Computed values

A neutral tungsten vacancy defect (VW) (site 1 of 3) in W₃ReS₂Se₆ in Pm, monoclinic (simulation box of 24 atoms) was studied in rVV10, where its D(E) averaged from about 0.4 eV below to about 0.4 eV above E_F equals 0.489 states/eV per atom.
Within HSE, the (11-20) facet of Ti₂PBi in P6₃/mmc, hexagonal (thickness t = 3.6 Å) is found to have a WF of 4.63 eV.
The (110) facet of MnFe₃PtPd in Pmm2, orthorhombic (thickness t = 8.5 Å) was studied in r²SCAN, where its D(E) averaged from about 0.2 eV below to about 0.2 eV above E_F equals 0.564 states/eV per atom, its spin polarization ratio near the Fermi energy equals -48.75 % and its largest atomic spin magnetic moment equals 4.104 μB.
Within HSE, the (100) facet of Ag₄Al₇ in C2/m, monoclinic (thickness t = 9.1 Å) is found to have a D(E) averaged from about 0.2 eV below to about 0.2 eV above E_F of 0.380 states/eV per atom.
Within GGA-PBEsol, a neutral scandium vacancy defect (VSc) in MgScNb₂N₄ in P2/m, monoclinic (simulation box of 32 atoms) is found to have a D(E) averaged from about 0.4 eV below to about 0.4 eV above E_F of 0.318 states/eV per atom.
Within r²SCAN, BaMg₂N₂O₈ in P-3, trigonal is found to have an electron effective mass of 0.60 m0.
Within r²SCAN, Y₆AsSb₅ in C2/m, monoclinic is found to have a minimum atomic pair distance r_min of 2.979 Å.
Within GGA-PBEsol, a neutral zinc vacancy defect (VZn) (5-fold site) in Ba₂Au₄Zn₃Ga in P-4m2, tetragonal (simulation box of 30 atoms) is found to have a D(E) averaged from about 0.4 eV below to about 0.4 eV above E_F of 0.450 states/eV per atom.
Within r2SCAN+SOC, Ag₇Sn in Fm-3m, cubic (remark: doubtful) is found to have a D(E) averaged from about 0.4 eV below to about 0.4 eV above E_F of 0.274 states/eV per atom.
The (001) facet of Au₂CuSn₄ in C2/m, monoclinic (thickness t = 5.9 Å) was studied in HSE12, where its calculated bandgap equals 0.00 eV.
WCoPt₂ in I4/mmm, tetragonal was studied in LDA, where its D(E) averaged from about 0.2 eV below to about 0.2 eV above E_F equals 1.193 states/eV per atom, its mean Fermi speed equals 2.465 10⁵ m/s, its spin polarization ratio near the Fermi energy equals -33.62 % and its largest atomic spin magnetic moment equals 0.481 μB.
KTlLiRhF₆ in F-43m, cubic was studied in LDA, where its calculated bandgap equals 1.82 eV.
Within r2SCAN+SOC, the (001) surface of Zr2ZnN in Cmcm (8.8 Å film) is found to have a D(E) averaged from about 0.2 eV below to about 0.2 eV above E_F of 0.587 states/eV per atom.
Within HSE, a neutral hafnium vacancy defect (VHf) in HfRhPdSn in F-43m, cubic (simulation box of 32 atoms) is found to have a D(E) averaged from about 0.4 eV below to about 0.4 eV above E_F of 0.459 states/eV per atom.
The (11-20) surface of CaHgBr2 in R-3m (4.1 Å film) was studied in r²SCAN, where its ionization potential (IP) equals 5.82 eV.
Zn₂GeSi₂O₈ in C2/m, monoclinic was studied in LDA (remark: doubtful: it includes the strain energy of another functional's geometry), where its formation energy per atom equals -2.39 eV/atom.
A neutral Cu interstitial in SrNiCuSi in P-6m2 (32-atom cell, from the pure elements) was studied in r²SCAN, where its defect formation enthalpy ΔH_f equals 1.34 eV.
Manganese at the magnesium position (MnMg) (next to 1 Ir and 8 Mg) in Mg₆Ir in Cmcm, orthorhombic (site fraction 1/36) was studied in r²SCAN, where its a-axis lattice constant equals 8.361 Å, its b lattice parameter equals 7.350 Å, its unit-cell edge length c equals 9.143 Å, its doped-site bond distance d_avg, averaged over the 9 nearest neighbours equals 2.948 Å and its ΔV/V (per-atom volumes) equals -0.663 %.
Within GGA-PBEsol, the (010) facet of LiO₃ in Imm2, orthorhombic (thickness t = 12.4 Å) is found to have a D(E) averaged from about 0.2 eV below to about 0.2 eV above E_F of 0.192 states/eV per atom.
In2Ga3P4As in Imm2 was studied in GGA-PBEsol (remark: without LO-TO splitting), where its highest phonon wavenumber at q = 0 (without LO–TO splitting) equals 357 cm-1.
Sc₂Cu₂Hf₂AsS₇ in P2₁/m, monoclinic (middle pair) was studied in HSE (remark: doubtful: it includes the strain energy of another functional's geometry), where its defect pairing energy (negative when pairing is favourable) equals -0.481 eV.
Within LDA, InAl₅Sb₆ in Pm, monoclinic is found to have a calculated largest gap near E_F of 0.964 eV and a calculated energy gap between occupied and unoccupied states of 0.964 eV.
A neutral barium antisite on the calcium site (BaCa) (next to 12 Al, 3 Ba and 1 Ca) in BaCa₃Al₈ in R3m, rhombohedral (48-atom supercell, referenced to the pure elements) was studied in MACE-MPA-0 (machine-learned potential), where its defect formation enthalpy ΔH_f equals 0.40 eV.
Ba₂Bi in I4/mmm, tetragonal was studied in r²SCAN, where its D(E) averaged from about 0.4 eV below to about 0.4 eV above E_F equals 0.535 states/eV per atom.